Task: estimate the rev-vdW-DF2 result for Cu5/H-Si(111), with one H on every top Si atom (lowest form found, unreacted with the surface) (remark: the same calculation in r2SCAN+rVV10 missed its lab check; includes a change of depth between the clusters; a larger cell may hold a lower, longer shape; rests on an intact structure that is metastable against reacting with the surface).
Answer: energy to split into adsorbed clusters of 3 and 2 atoms 1.52 eV